Calculated properties

compound; system; theory; remark; result
Si-alloyed polar Pca2₁ Hf0.5Zr0.5O2 with Si on 6.25% of cation sites; one Hf15Zr15Si2O64 quasi-random supercell as a single-domain (001) film, equibiaxial strain of -3%, Voigt axes set with 1 on the long axis and 3 on the polarization vector counted from the fluorite structure; DFT-PBEsol; "not checked against measurements; functionals disagree widely"; piezoelectric constant e33 0.00 C/m²
polar orthorhombic Hf0.5Zr0.5O2 (S.G. 29, Pca21), 1.56% O site vacancies, uncompensated; one Hf16Zr16O63 quasi-random supercell as a single-domain (001) film, equibiaxial strain of 0%, Voigt axes set with 1 on the long axis and 3 on the polarization vector counted from the fluorite structure; r²SCAN+rVV10; not checked against measurements; "piezoelectric constant e33 -1.69 C/m²; piezoelectric constant e31 -1.52 C/m²; piezoelectric constant e32 -1.63 C/m²; piezoelectric constant e15 -0.22 C/m²; piezoelectric constant e24 0.68 C/m²"
wz-AlN:Mg,Mo with 6.25% Mg and 2.08% Mo as percentages of all cation sites; zero stress, one Al44Mg3MoN48 special quasirandom structure (SQS), single-domain; DFT-PBEsol; not checked against measurements; "piezoelectric constant e33 1.75 C/m²; piezoelectric constant e31 -0.65 C/m²; piezoelectric constant e15 -0.32 C/m²; piezoelectric constant e31,f of a clamped film -1.26 C/m²"
wurtzite AlN with In on 8.33% of the cation sites and Y on 8.33% of the cation sites; stress-free, one quasi-random Al40In4Y4N48 cell, single domain; DFT-PBEsol; not checked against measurements; "piezoelectric constant e33 1.61 C/m²; piezoelectric constant e31 -0.65 C/m²; piezoelectric constant e15 -0.39 C/m²; piezoelectric constant e31,f of a clamped film -1.24 C/m²"
wz-AlN:Zn,Hf with 16.7% Zn and 16.7% Hf as percentages of all cation sites; (0001) layer biaxially strained by +2%, one quasi-random Al32Zn8Hf8N48 structure, one polar domain; DFT (LDA); not checked against measurements; "piezoelectric constant e33 3.00 C/m²; piezoelectric constant e31 -0.63 C/m²; piezoelectric constant e15 -0.21 C/m²; piezoelectric constant e31,f of a clamped film -2.46 C/m²"
wz-GaN:Ca,Hf with 25% Ca and 25% Hf as percentages of all cation sites; zero stress, one Ga24Ca12Hf12N48 special quasirandom structure (SQS), single-domain; hybrid DFT (HSE06); not checked against measurements; "piezoelectric constant e33 1.86 C/m²; piezoelectric constant e31 -0.51 C/m²; piezoelectric constant e15 -0.23 C/m²; piezoelectric constant e31,f of a clamped film -1.73 C/m²"
wurtzite AlN with B on 12.5% of the cation sites; stress-free, one quasi-random Al42B6N48 cell, single domain; DFT (LDA); not checked against measurements; "piezoelectric constant e33 1.50 C/m²; piezoelectric constant e31 -0.60 C/m²; piezoelectric constant e15 -0.27 C/m²; piezoelectric constant e31,f of a clamped film -1.05 C/m²"
polar orthorhombic (Pca21) HfO2 with Y on 6.25% of the cation sites and compensating vacancies on 1.56% of the O sites; one Hf30Y2O63 quasi-random supercell as a single-domain (111) film, equibiaxial strain of 0%, Voigt axes set with 1 on the long axis and 3 on the polarization vector counted from the fluorite structure; r²SCAN+rVV10; not checked against measurements; "piezoelectric constant e33 -1.28 C/m²; piezoelectric constant e31 -1.33 C/m²; piezoelectric constant e32 -1.37 C/m²; piezoelectric constant e15 -0.18 C/m²; piezoelectric constant e24 0.61 C/m²"
wz-GaN:Sr,Hf with 25% Sr and 25% Hf as percentages of all cation sites; zero stress, one Ga24Sr12Hf12N48 special quasirandom structure (SQS), single-domain; r²SCAN+rVV10; not checked against measurements; "piezoelectric constant e33 1.71 C/m²; piezoelectric constant e31 -0.42 C/m²; piezoelectric constant e15 -0.31 C/m²; piezoelectric constant e31,f of a clamped film -1.42 C/m²"
wurtzite AlN with In on 16.7% of the cation sites; (0001) film at -3% biaxial strain, one quasi-random Al40In8N48 cell, single domain; DFT-PBEsol; not checked against measurements; "piezoelectric constant e33 0.93 C/m²; piezoelectric constant e31 -0.79 C/m²; piezoelectric constant e15 -0.58 C/m²; piezoelectric constant e31,f of a clamped film -1.04 C/m²"
wurtzite AlN with Ca on 16.7% of the cation sites and Hf on 16.7% of the cation sites; stress-free, one quasi-random Al32Ca8Hf8N48 cell, single domain; r²SCAN+rVV10; not checked against measurements; "piezoelectric constant e33 1.74 C/m²; piezoelectric constant e31 -0.73 C/m²; piezoelectric constant e15 -0.32 C/m²; piezoelectric constant e31,f of a clamped film -1.63 C/m²"
wz-AlN:Li,Hf with 4.17% Li and 8.33% Hf as percentages of all cation sites; zero stress, one Al42Hf4Li2N48 special quasirandom structure (SQS), single-domain; DFT (LDA); not checked against measurements; "piezoelectric constant e33 1.99 C/m²; piezoelectric constant e31 -0.70 C/m²; piezoelectric constant e15 -0.34 C/m²; piezoelectric constant e31,f of a clamped film -1.52 C/m²"
wurtzite AlN with B on 4.17% of the cation sites; (0001) film at -1% biaxial strain, one quasi-random Al46B2N48 cell, single domain; DFT (r2SCAN); not checked against measurements; "piezoelectric constant e33 1.23 C/m²; piezoelectric constant e31 -0.61 C/m²; piezoelectric constant e15 -0.33 C/m²; piezoelectric constant e31,f of a clamped film -0.93 C/m²"
Ce-alloyed polar Pca2₁ ZrO2 with Ce on 6.25% of cation sites; one Zr30Ce2O64 quasi-random supercell as a single-domain (001) film, equibiaxial strain of -2%, Voigt axes set with 1 on the long axis and 3 on the polarization vector counted from the fluorite structure; r²SCAN+rVV10; not checked against measurements; "piezoelectric constant e33 -1.11 C/m²; piezoelectric constant e31 -0.83 C/m²; piezoelectric constant e32 -1.99 C/m²; piezoelectric constant e15 -0.02 C/m²; piezoelectric constant e24 0.86 C/m²"
polar orthorhombic (Pca21) ZrO2 with Fe on 6.25% of the cation sites and compensating vacancies on 1.56% of the O sites; stress-free, one Zr30Fe2O63 SQS, monodomain, 1 = long axis, 3 = polarization direction with fluorite as the nonpolar reference; DFT (LDA); not checked against measurements; "piezoelectric constant e33 -1.38 C/m²; piezoelectric constant e31 -0.72 C/m²; piezoelectric constant e32 -1.64 C/m²; piezoelectric constant e15 -0.09 C/m²; piezoelectric constant e24 0.91 C/m²"
polar orthorhombic (Pca21) ZrO2 with Sr on 3.12% of the cation sites and compensating vacancies on 1.56% of the O sites; (111) film at +3% biaxial strain, one quasi-random Zr31SrO63 cell, single domain, axis 1 the long one and 3 along the polarization as counted from fluorite; DFT-PBEsol; not checked against measurements; "piezoelectric constant e33 -1.46 C/m²; piezoelectric constant e31 -1.98 C/m²; piezoelectric constant e32 -2.73 C/m²; piezoelectric constant e15 -0.20 C/m²; piezoelectric constant e24 1.09 C/m²"